Within r2SCAN+U shifted to the HSE06 gap, Mg2Nb2VO8 (C2/c) is found to have a refractive index extrapolated to infinite wavelength of 2.22, an ε<sub>∞</sub> of 4.93, a real refractive index (589 nm) of 2.70, an optical birefringence (λ → ∞) of 0.052, a birefringence Δn at 589 nm of 0.256 and a photon energy hν at the 1 per micron onset of direct absorption of 2.02 eV. Within r2SCAN+rVV10 shifted to the HSE06 gap, RaSnF4 (P4/nmm) is found to have a refractive index extrapolated to infinite wavelength of 1.77, an ε<sub>∞</sub> of 3.14, a real refractive index (589 nm) of 1.81, an optical birefringence (λ → ∞) of 0.071, a birefringence Δn at 589 nm of 0.091 and an Abbe number of 24. AgScUSe4 (Imma) was studied in r2SCAN+rVV10 shifted to the HSE06 gap, where its refractive index extrapolated to infinite wavelength equals 2.67, its ε<sub>∞</sub> equals 7.14, its real refractive index (589 nm) equals 2.99, its optical birefringence (λ → ∞) equals 0.143, its birefringence Δn at 589 nm equals 0.599 and its photon energy hν at the 1 per micron onset of direct absorption equals 1.77 eV. Bi2Mo3O12 (C2/c) was studied in r2SCAN shifted to the HSE06 gap, where its refractive index extrapolated to infinite wavelength equals 2.28, its ε<sub>∞</sub> equals 5.21, its real refractive index (589 nm) equals 2.38, its optical birefringence (λ → ∞) equals 0.130, its birefringence Δn at 589 nm equals 0.156 and its Abbe number equals 18. Within r2SCAN+rVV10 shifted to the HSE06 gap, fcc Kr is found to have a refractive index extrapolated to infinite wavelength of 1.44, an ε<sub>∞</sub> of 2.08, a real refractive index (589 nm) of 1.45, an Abbe number of 75, a photon energy hν at the 1 per micron onset of direct absorption of 8.69 eV and a calculated optical absorption onset relative to E<sub>g</sub> of 0.00 eV. When it is measured, the refractive index is 1.346 (solid, at 546.1 nm, solid at the triple point) and the electronic permittivity is 1.8 (solid). RbMnI2Cl (P4/mmm) was studied in r2SCAN+U+rVV10 shifted to the HSE06 gap, where its refractive index extrapolated to infinite wavelength equals 1.96, its ε<sub>∞</sub> equals 3.83, its real refractive index (589 nm) equals 2.02, its optical birefringence (λ → ∞) equals 0.105, its birefringence Δn at 589 nm equals 0.133 and its Abbe number equals 19. Cd<sub>3</sub>ZnO<sub>4</sub> (Pmn2<sub>1</sub>) was studied in r2SCAN shifted to the HSE06 gap, where its refractive index extrapolated to infinite wavelength equals 2.24, its ε<sub>∞</sub> equals 5.02, its real refractive index (589 nm) equals 2.19, its optical birefringence (λ → ∞) equals 0.034, its birefringence Δn at 589 nm equals 0.104 and its photon energy hν at the 1 per micron onset of direct absorption equals 1.31 eV. Pb<sub>2</sub>Te<sub>3</sub> (C2/c) was studied in r2SCAN+rVV10 shifted to the HSE06 gap, where its refractive index extrapolated to infinite wavelength equals 4.28, its ε<sub>∞</sub> equals 18.3, its real refractive index (589 nm) equals 5.29, its optical birefringence (λ → ∞) equals 0.490, its birefringence Δn at 589 nm equals 0.775 and its photon energy hν at the 1 per micron onset of direct absorption equals 0.88 eV. CsNa<sub>2</sub>PuF<sub>6</sub> (R3) was studied in r2SCAN shifted to the HSE06 gap, where its refractive index extrapolated to infinite wavelength equals 1.47, its ε<sub>∞</sub> equals 2.15, its real refractive index (589 nm) equals 1.48, its optical birefringence (λ → ∞) equals 0.010, its birefringence Δn at 589 nm equals 0.011 and its Abbe number equals 74. MnCrTiO6 (P42nm) was studied in r2SCAN+U shifted to the HSE06 gap, where its refractive index extrapolated to infinite wavelength equals 2.79, its ε<sub>∞</sub> equals 7.77, its real refractive index (589 nm) equals 3.26, its optical birefringence (λ → ∞) equals 0.050, its birefringence Δn at 589 nm equals 0.701 and its photon energy hν at the 1 per micron onset of direct absorption equals 1.81 eV. Within r2SCAN+U shifted to the HSE06 gap, MgMn2Fe2(PO4)4 (P1) is found to have a refractive index extrapolated to infinite wavelength of 2.03, an ε<sub>∞</sub> of 4.13, a real refractive index (589 nm) of 1.77, an optical birefringence (λ → ∞) of 0.327, a birefringence Δn at 589 nm of 0.150 and a photon energy hν at the 1 per micron onset of direct absorption of 0.94 eV. Within r2SCAN shifted to the HSE06 gap, Tl3Y(PO4)2 (P-3m1) is found to have a refractive index extrapolated to infinite wavelength of 1.95, an ε<sub>∞</sub> of 3.79, a real refractive index (589 nm) of 1.99, an optical birefringence (λ → ∞) of 0.043, a birefringence Δn at 589 nm of 0.052 and an Abbe number of 27. Within r2SCAN shifted to the HSE06 gap, TmAcW<sub>2</sub>N<sub>6</sub> (C2/c) is found to have a refractive index extrapolated to infinite wavelength of 2.54, an ε<sub>∞</sub> of 6.45, a real refractive index (589 nm) of 2.68, an optical birefringence (λ → ∞) of 0.130, a birefringence Δn at 589 nm of 0.144 and an Abbe number of 14. SmCu2O4 (C2/c) was studied in r2SCAN shifted to the HSE06 gap, where its refractive index extrapolated to infinite wavelength equals 2.59, its ε<sub>∞</sub> equals 6.72, its real refractive index (589 nm) equals 3.60, its optical birefringence (λ → ∞) equals 0.617, its birefringence Δn at 589 nm equals 1.077 and its photon energy hν at the 1 per micron onset of direct absorption equals 1.89 eV. GaTaO4 (Cmmm) was studied in r2SCAN shifted to the HSE06 gap, where its refractive index extrapolated to infinite wavelength equals 2.09, its ε<sub>∞</sub> equals 4.39, its real refractive index (589 nm) equals 2.14, its optical birefringence (λ → ∞) equals 0.174, its birefringence Δn at 589 nm equals 0.183 and its Abbe number equals 33. Within r2SCAN+U+rVV10 shifted to the HSE06 gap, Pb<sub>2</sub>MnSnCl<sub>8</sub> (P2/m) is found to have a refractive index extrapolated to infinite wavelength of 2.04, an ε<sub>∞</sub> of 4.16, a real refractive index (589 nm) of 2.12, an optical birefringence (λ → ∞) of 0.050, a birefringence Δn at 589 nm of 0.049 and an Abbe number of 17. Tl2Zn(H2P2O7)2·2H2O (P-1) was studied in r2SCAN shifted to the HSE06 gap + spin-orbit coupling, where its refractive index extrapolated to infinite wavelength equals 1.65, its ε<sub>∞</sub> equals 2.72, its real refractive index (589 nm) equals 1.67, its optical birefringence (λ → ∞) equals 0.032, its birefringence Δn at 589 nm equals 0.032 and its Abbe number equals 48. Within r2SCAN+rVV10 shifted to the HSE06 gap, FrAmBr6 (R-3m) is found to have a refractive index extrapolated to infinite wavelength of 2.51, an ε<sub>∞</sub> of 6.28, a real refractive index (589 nm) of 2.09, an optical birefringence (λ → ∞) of 0.075, a birefringence Δn at 589 nm of 0.254 and a photon energy hν at the 1 per micron onset of direct absorption of 0.93 eV. CaBi<sub>2</sub>O(BO<sub>3</sub>)<sub>2</sub> (Pnma) was studied in r2SCAN+rVV10 shifted to the HSE06 gap, where its refractive index extrapolated to infinite wavelength equals 2.07, its ε<sub>∞</sub> equals 4.27, its real refractive index (589 nm) equals 2.12, its optical birefringence (λ → ∞) equals 0.111, its birefringence Δn at 589 nm equals 0.125 and its Abbe number equals 26. Within r2SCAN shifted to the HSE06 gap, CaLaPH<sub>2</sub> (Cmcm) is found to have a refractive index extrapolated to infinite wavelength of 2.93, an ε<sub>∞</sub> of 8.58, a real refractive index (589 nm) of 3.55, an optical birefringence (λ → ∞) of 0.088, a birefringence Δn at 589 nm of 0.302 and a photon energy hν at the 1 per micron onset of direct absorption of 1.44 eV. HfPN<sub>3</sub> (C2/c) was studied in r2SCAN shifted to the HSE06 gap, where its refractive index extrapolated to infinite wavelength equals 2.40, its ε<sub>∞</sub> equals 5.76, its real refractive index (589 nm) equals 2.48, its optical birefringence (λ → ∞) equals 0.132, its birefringence Δn at 589 nm equals 0.149 and its Abbe number equals 26. Within r2SCAN+rVV10 shifted to the HSE06 gap, KCeSiS4 (P21) is found to have a refractive index extrapolated to infinite wavelength of 2.00, an ε<sub>∞</sub> of 4.00, a real refractive index (589 nm) of 2.04, an optical birefringence (λ → ∞) of 0.069, a birefringence Δn at 589 nm of 0.078 and an Abbe number of 33. Tl<sub>2</sub>CeScTe<sub>4</sub> (P2/m) was studied in r2SCAN+rVV10 shifted to the HSE06 gap, where its refractive index extrapolated to infinite wavelength equals 3.13, its ε<sub>∞</sub> equals 9.82, its real refractive index (589 nm) equals 3.90, its optical birefringence (λ → ∞) equals 0.069, its birefringence Δn at 589 nm equals 0.163 and its photon energy hν at the 1 per micron onset of direct absorption equals 1.64 eV. BiBO<sub>3</sub> (Pna2<sub>1</sub>) was studied in r2SCAN shifted to the HSE06 gap + spin-orbit coupling, where its refractive index extrapolated to infinite wavelength equals 2.14, its ε<sub>∞</sub> equals 4.58, its real refractive index (589 nm) equals 2.22, its optical birefringence (λ → ∞) equals 0.106, its birefringence Δn at 589 nm equals 0.133 and its Abbe number equals 19. Within r2SCAN shifted to the HSE06 gap, KNbMoO6 (P3) is found to have a refractive index extrapolated to infinite wavelength of 2.00, an ε<sub>∞</sub> of 4.00, a real refractive index (589 nm) of 2.06, an optical birefringence (λ → ∞) of 0.272, a birefringence Δn at 589 nm of 0.307 and an Abbe number of 23. Within r2SCAN shifted to the HSE06 gap, LiBiS<sub>2</sub> (R-3m) is found to have a refractive index extrapolated to infinite wavelength of 3.05, an ε<sub>∞</sub> of 9.33, a real refractive index (589 nm) of 3.46, an optical birefringence (λ → ∞) of 0.121, a birefringence Δn at 589 nm of 0.149 and a photon energy hν at the 1 per micron onset of direct absorption of 2.47 eV. Within r2SCAN shifted to the HSE06 gap, PbBeSi<sub>2</sub>O<sub>6</sub> (C2/c) is found to have a refractive index extrapolated to infinite wavelength of 1.78, an ε<sub>∞</sub> of 3.15, a real refractive index (589 nm) of 1.80, an optical birefringence (λ → ∞) of 0.080, a birefringence Δn at 589 nm of 0.084 and an Abbe number of 40. Within r2SCAN+U shifted to the HSE06 gap, olivine-type CaMnGeO<sub>4</sub> is found to have a refractive index extrapolated to infinite wavelength of 1.78, an ε<sub>∞</sub> of 3.16, a real refractive index (589 nm) of 1.80, an optical birefringence (λ → ∞) of 0.058, a birefringence Δn at 589 nm of 0.063 and an Abbe number of 39. Within r2SCAN+rVV10 shifted to the HSE06 gap, Sn<sub>2</sub>SiF<sub>8</sub> (C2/m) is found to have a refractive index extrapolated to infinite wavelength of 1.63, an ε<sub>∞</sub> of 2.67, a real refractive index (589 nm) of 1.66, an optical birefringence (λ → ∞) of 0.038, a birefringence Δn at 589 nm of 0.046 and an Abbe number of 31. Within r2SCAN shifted to the HSE06 gap, BaHI<sub>3</sub>O<sub>9</sub> (P2<sub>1</sub>/c) is found to have a refractive index extrapolated to infinite wavelength of 1.96, an ε<sub>∞</sub> of 3.86, a real refractive index (589 nm) of 2.02, an optical birefringence (λ → ∞) of 0.052, a birefringence Δn at 589 nm of 0.061 and an Abbe number of 26. Within r2SCAN+rVV10 shifted to the HSE06 gap, H2BOF3·H2O (P21/c) is found to have a refractive index extrapolated to infinite wavelength of 1.40, an ε<sub>∞</sub> of 1.96, a real refractive index (589 nm) of 1.41, an optical birefringence (λ → ∞) of 0.024, a birefringence Δn at 589 nm of 0.025 and an Abbe number of 130. Within r2SCAN shifted to the HSE06 gap, BaSrZr<sub>2</sub>O<sub>6</sub> (Cmmm) is found to have a refractive index extrapolated to infinite wavelength of 2.01, an ε<sub>∞</sub> of 4.03, a real refractive index (589 nm) of 2.05, an optical birefringence (λ → ∞) of 0.008, a birefringence Δn at 589 nm of 0.009 and an Abbe number of 37.